Calculated properties

With r2SCAN meta-GGA, we obtain for Rb2MgBe2Se4 in C2/m an energy above hull of 31 meV/atom, a cohesive energy of 3.54 eV/atom and a density of 4.05 g/cm³.